DFT results

the reaction SiH2Cl* → SiHCl* + H* on Ni/Si-terminated NiSi(010) (axes b < a < c) by RPBE//rev-vdW-DF2 (remark: not checked against measurements) → ΔE_rxn (species adsorbed separately) -0.68 eV